DFT results

PtAgCu8Al2 in P1, In substituting for Ag, 1 in 4 by HSE → substitution energy -0.25 eV
SnGe6 in R-3m, neutral Ge vacancy (site 3 of 6), 42-atom cell by GGA-PBEsol → density of states within about 0.4 eV of the Fermi level 0.201 states/eV per atom
YRhIn in P-62m by GGA-PBEsol → energy of formation -0.76 eV/atom
ilmenite-type MgGeO3 in R-3, (10-11) surface, 16.4 Å film by rigid-ion Morse (force field) → surface energy 1.93 J/m2
rock-salt MnN in Fm-3m, Ag substituting for Mn, 1 in 16 by PBEsol+DMFT (remark: not the ground state) → largest lasting moment of a d shell in the paramagnet 3.780 μB, largest instantaneous moment of a d shell 3.946 μB
SnPtSe<sub>4</sub> in C2/m by HSE12s+SOC → theoretical widest gap near the Fermi level 0.914 eV, theoretical gap between filled and empty levels 0.914 eV
Sn<sub>2</sub>Ge<sub>6</sub>Se<sub>3</sub>Te<sub>5</sub> in Pm by PET-MAD-S 1.6 (machine-learned potential) → bulk modulus 27 GPa
La<sub>8</sub>Ir<sub>5</sub>Ni in I-4 by GGA-PBEsol → density of states within about 0.4 eV of the Fermi level 0.532 states/eV per atom